## Al$_{6}$CaPd (No. 123)
r2SCAN results
lattice constant a: 4.230 Å
lattice constant c: 8.626 Å

## CoPd$_{3}$Se$_{6}$ (No. 148)
r2SCAN results
lattice constant a: 6.372 Å
lattice constant c: 16.80 Å
density: 7.184 g/cm³
mean distance to the nearest neighbour: 2.445 Å
mean distance from Pd to its 7 nearest neighbours: 2.617 Å

## Ru3Rh2CoAl6 (Immm)
r2SCAN results
lattice constant a: 4.176 Å
lattice constant b: 5.917 Å
lattice constant c: 12.53 Å

## CoF$_{6}$Ir (No. 148), substitutional antimony impurity at the cobalt site (Sb$_\text{Co}$), 1 in 4
r2SCAN results
lattice constant a: 5.008 Å
lattice constant c: 14.11 Å
mean distance from the doped site to its 6 nearest neighbours: 2.185 Å
change in volume per atom: 4.263 %

## 4Hb-TaSe2 (P63/mmc), N substituting for Se (site 1 of 2), 1 in 24
r²SCAN+rVV10 results
lattice constant a: 3.462 Å
lattice constant c: 25.25 Å
mean distance from the doped site to its 3 nearest neighbours: 2.011 Å
change in volume per atom: -0.568 %

## Al$_{3}$BaMn (No. 221)
r2SCAN results
lattice constant a: 4.756 Å
density: 4.216 g/cm³
mean distance to the nearest neighbour: 2.575 Å
mean distance from Al to its 2 nearest neighbours: 2.378 Å

## Sc3As2Te (C2/m)
r2SCAN results
lattice constant a: 6.878 Å
lattice constant b: 11.94 Å
lattice constant c: 3.943 Å
density: 5.159 g/cm³
mean distance to the nearest neighbour: 2.718 Å
mean distance from Te to its 6 nearest neighbours: 2.917 Å

## HfS$_{6}$Se$_{2}$Zr$_{3}$ (No. 10), substitutional tellurium impurity at the selenium site (Te$_\text{Se}$), 12.5% Te
r²SCAN+D3(BJ) results
lattice constant a: 6.399 Å
lattice constant b: 3.697 Å
lattice constant c: 12.01 Å
mean distance from the doped site to its 3 nearest neighbours: 2.864 Å
change in volume per atom: 1.099 %

## Bi$_{2}$Pd$_{6}$Sn (No. 8)
r2SCAN results
lattice constant a: 5.713 Å
lattice constant b: 5.714 Å
lattice constant c: 11.03 Å

## La$_{2}$Rh$_{4}$Sb$_{3}$Zr (No. 115)
r2SCAN results
lattice constant a: 4.401 Å
lattice constant c: 11.18 Å

## CaHfNi$_{2}$ (No. 123)
r2SCAN results
lattice constant a: 3.230 Å
lattice constant c: 6.845 Å
density: 7.812 g/cm³
mean distance to the nearest neighbour: 2.755 Å
shortest distance between two atoms: 2.638 Å

## Al$_{4}$IrNiRh$_{2}$ (No. 38)
r2SCAN results
lattice constant a: 4.210 Å
lattice constant b: 5.855 Å
lattice constant c: 8.435 Å
density: 9.018 g/cm³
mean distance to the nearest neighbour: 2.551 Å
mean distance from Ir to its 8 nearest neighbours: 2.569 Å

## BrClO$_{2}$Tl$_{2}$ (No. 25), substitutional tellurium impurity at the bromine site (Te$_\text{Br}$), 1 in 4
HSE06+D3 results
lattice constant a: 3.761 Å
lattice constant b: 4.134 Å
lattice constant c: 8.677 Å
mean distance from the doped site to its 2 nearest neighbours: 2.845 Å
change in volume per atom: 0.912 %

## Ir$_{5}$La$_{2}$Ni$_{5}$ (No. 47), substitutional cobalt impurity at the iridium site (Co$_\text{Ir}$) (next to 4 Ir and 4 Ni), 1 in 10
r2SCAN results
lattice constant a: 4.017 Å
lattice constant b: 5.277 Å
lattice constant c: 8.829 Å
mean distance from the doped site to its 8 nearest neighbours: 2.502 Å
change in volume per atom: -1.333 %

## Ni$_{2}$PtW (No. 119)
r2SCAN results
lattice constant a: 3.653 Å
lattice constant c: 7.704 Å

## In7As4Sb3 (R3), Si substituting for As (site 2 of 2), 1 in 8
r2SCAN results
lattice constant a: 11.75 Å
lattice constant c: 10.94 Å
mean distance from the doped site to its 4 nearest neighbours: 2.585 Å
change in volume per atom: -0.400 %